Computed values

With DFT (r2SCAN), we obtain for a 180° wall with an (010) wall plane in the polar o-phase (Pca2_1) of HfO2 (with the tetragonal pattern reversed and the polar layers in register, which is locally Pbca, strained across the polar axis by 0% along a and -3% along b) (remark: not checked against measurements) a barrier for the whole wall to move one step (with oxygen staying in its cation tetrahedron) of 632.8 mJ/m² and a change in polarization across the wall (with oxygen staying in its cation tetrahedron) of 114.9 μC/cm².
Calculations on an O atom (in C4H10InO3; bonded to O and In; accepting an H bond from O) of the adsorbed product of the step O-InEt2* + O3 → O-InEt(OOOEt)* (earlier: InEt3 binds at O-H and loses Et as C2H6) on α-cristobalite SiO2(101) with 4.9 single silanols per nm² (coverage 0.61 per nm²) with r2SCAN ΔSCF on r2SCAN+rVV10 geometries (remark: its lab check passed, but had no case like this; the product may have lower forms) yield a core-level O 1s binding energy (from the vacuum level of the adsorbate-free surface, calibrated to one measured line) of 537.78 eV, a core-level O 1s binding-energy shift (relative to the substrate's own line) of -0.20 eV, an initial-state part of the O 1s shift (relative to the substrate's own line) of 0.64 eV and a final-state (screening) part of the O 1s shift (relative to the substrate's own line) of -0.84 eV.